{"formula": "a-InGaO (In:Ga = 2:1)", "case": "In atom (bonded to 6 O at 2.10 to 2.56 Å), quenched, defect-free, sample ID 7", "xc": "LAK on r2SCAN geometries", "remark": "such values missed their lab check, which had only other elements; a learned potential made the glass; the sign means little, as η is near 1", "quadrupole coupling constant C_Q of ¹¹⁵In [MHz]": 218}